| Crystal | Case | Functional | Remark | Result |
|---|---|---|---|---|
| H2S adsorbed on the clean adatom–rest-atom reconstructed Ge(111)-(2×2) surface | undissociated, 0.60 molecules/nm² | r2SCAN+rVV10 | this method missed its lab check; at best metastable, as a reacted form is lower in r2SCAN+rVV10 | adsorption energy (negative if bound) -0.31 eV |
| ClF3 adsorbed on chlorinated rutile TiO2(110) with 2.6 terminal and 2.6 bridging Cl per nm² | undissociated, 0.87 molecules/nm² | rev-vdW-DF2//r2SCAN+rVV10 | not checked against measurements; depends on the slab's thickness; at best metastable, as a reacted form is lower in r2SCAN+rVV10 | adsorption energy (negative if bound) -1.00 eV |
| octafluorocyclobutane adsorbed on bare monoclinic HfO2(-111) | undissociated, 0.76 molecules/nm² | HSE06-D3//r2SCAN+rVV10 | not checked against measurements | adsorption energy (negative if bound) -0.51 eV |
| In(NMe2)3 adsorbed on hydroxylated wurtzite ZnO(10-10), with 3.0 terminal OH, 3.0 bridging OH and 3.0 H2O per nm² | undissociated, 0.75 molecules/nm² | rev-vdW-DF2//r2SCAN+rVV10 | not checked against measurements; counts from the monomer, though the vapour can be largely dimers; at best metastable, as a reacted form is lower in r2SCAN+rVV10; a bond of the surface opens | adsorption energy (negative if bound) -1.55 eV |
| OH adsorbed on the clean MgO(100) surface | undissociated, 0.71 molecules/nm² | HSE06-D3//r2SCAN+rVV10 | not checked against measurements | adsorption energy (negative if bound) -0.93 eV |
| dicobalt hexacarbonyl tert-butylacetylene adsorbed on a free monolayer of MoS2, with one top S in 16 missing | undissociated, 0.72 molecules/nm² | HSE06-D3//r2SCAN+rVV10 | not checked against measurements | adsorption energy (negative if bound) -1.27 eV |
| SiMe3(NMe2) adsorbed on hydroxylated bixbyite In2O3(111), with 3.4 bridging OH per nm² | undissociated, 0.56 molecules/nm² | HSE06-D3//r2SCAN+rVV10 | not checked against measurements | adsorption energy (negative if bound) -1.03 eV |
| RuOF adsorbed on Ru(0001) | - | optB88-vdW//rev-vdW-DF2 | the same calculation in rev-vdW-DF2 missed its lab check | adsorption energy (negative if bound) -4.90 eV; formation energy (against Ru(s), HF(g), H2O(g) and H2(g)) 0.22 eV |
| MoCl5 on the (0001) face of β-Si3N4 with surface densities of 6.0 nm⁻² F and 6.0 nm⁻² NH | undissociated, 0.67 molecules/nm² | ωB97M-V//r2SCAN+rVV10 | not checked against measurements | adsorption energy (negative if bound) -0.72 eV |
| Hf(OtBu)4 adsorbed on bare Cu2O(111) | undissociated, 0.81 molecules/nm² | ωB97M-V//r2SCAN+rVV10 | not checked against measurements | adsorption energy (negative if bound) -3.98 eV |
| MeSO3H adsorbed on α-cristobalite SiO2(101) with 4.9 single silanols per nm² | undissociated, 0.61 molecules/nm² | rev-vdW-DF2//r2SCAN+rVV10 | the same calculation in r2SCAN+rVV10 missed its lab check | adsorption energy (negative if bound) -0.92 eV |
| HCN on Al-terminated θ-CuAl2(001) | - | rev-vdW-DF2 | this method missed its lab check; the surface itself rearranges | adsorption energy (negative if bound) -1.70 eV; formation energy (against CH4(g), NH3(g) and H2(g)) 1.51 eV |
| SiH3N(CH3)2 adsorbed on the N(CH3)2-precovered Si-terminated CoSi2(111) surface (3.6 N(CH3)2/nm²) | cell cross-section 1.12 nm^2 | RPBE//rev-vdW-DF2 | the same calculation in rev-vdW-DF2 missed its lab check on clean surfaces | adsorption energy (negative if bound) 0.38 eV |
| CH3Br(ads) on Si-terminated WSi2(112), tetragonal phase | - | r2SCAN+rVV10//rev-vdW-DF2 | the same calculation in rev-vdW-DF2 missed its lab check | adsorption energy (negative if bound) -0.49 eV; formation energy (against CH4(g), HBr(g) and H2(g)) 0.35 eV |
| AlH2I adsorbate on the Al/Ir-terminated IrAl(110) facet | - | rev-vdW-DF2 | this method missed its lab check; a bond is so stretched that an adsorbate may be little more than its pieces | adsorption energy (negative if bound) -3.69 eV; formation energy (against Al(s), HI(g) and H2(g)) -3.74 eV |
| SiCl2 on Ni/Si-terminated NiSi(111) with 13.0 preadsorbed Si atoms per nm² | cell cross-section 1.16 nm^2 | RPBE//rev-vdW-DF2 | the same calculation in rev-vdW-DF2 missed its lab check on clean surfaces | adsorption energy (negative if bound) -1.41 eV; change in adsorption energy from the clean surface (positive if weaker) 0.38 eV |
| SiH4 adsorbed on the clean GaAs(110) surface | undissociated, 0.74 molecules/nm² | ωB97M-V//r2SCAN+rVV10 | the same calculation in r2SCAN+rVV10 missed its lab check | adsorption energy (negative if bound) -0.39 eV |
| HF adsorbed on bare GaP(110) | coverage 0.80 per nm², intact | HSE06-D3//r2SCAN+rVV10 | the same calculation in r2SCAN+rVV10 missed its lab check | adsorption energy (negative if bound) -0.58 eV |
| MoI3 adspecies on the Si termination of Mo5Si3(110) | - | optB88-vdW//rev-vdW-DF2 | the same calculation in rev-vdW-DF2 missed its lab check | adsorption energy (negative if bound) -5.68 eV; formation energy (against Mo(s), HI(g) and H2(g)) -5.09 eV |
| AlMe2(OiPr) adsorbed on bare InP(110) | coverage 0.68 per nm², intact | HSE06-D3//r2SCAN+rVV10 | the same calculation in r2SCAN+rVV10 missed its lab check; counts from the monomer, though the vapour can be largely dimers | adsorption energy (negative if bound) -2.11 eV |
| O2(ads) on Ir(111) (1.9 CH3C5H4/nm² preadsorbed) | cell cross-section 1.61 nm^2 | r2SCAN+rVV10//rev-vdW-DF2 | the same calculation in rev-vdW-DF2 missed its lab check on clean surfaces | adsorption energy (negative if bound) -1.71 eV |
| HNMe2 adsorbed on hydroxylated bixbyite Y2O3(111), with 3.1 bridging OH per nm² | undissociated, 0.52 molecules/nm² | HSE06-D3//r2SCAN+rVV10 | not checked against measurements | adsorption energy (negative if bound) -1.19 eV |
| NiCp2 adsorbed on hydroxylated α-Al2O3(0001), with 15.3 bridging OH per nm² | undissociated, 0.73 molecules/nm² | HSE06-D3//r2SCAN+rVV10 | not checked against measurements | adsorption energy (negative if bound) -0.83 eV |
| SF6 adsorbed on the clean AlN(10-10) surface | undissociated, 1.08 molecules/nm² | RPBE-D3//r2SCAN+rVV10 | not checked against measurements; at best metastable, as a reacted form is lower in r2SCAN+rVV10 | adsorption energy (negative if bound) -0.26 eV |